Computed values

[PBE] EuAuIn2 (space group Cmcm): crystallographic density D_x = 9.55 g/cm^3, energy relative to competing phases = -7 meV/atom, energy of cohesion = 2.96 eV per atom, DOS at E_F = 0.61 per eV per atom
[r2SCAN+rVV10] NaCuO (space group I4/mmm): shear modulus G = 25 GPa, tensile modulus = 66 GPa
[r2SCAN] LaMn2TeO6 (space group P1): calculated energy gap = 0.84 eV
[r2SCAN] KNaMoO4 (space group P3): crystallographic density D_x = 3.23 g/cm^3, energy relative to competing phases = 19 meV/atom, energy of cohesion = 4.95 eV per atom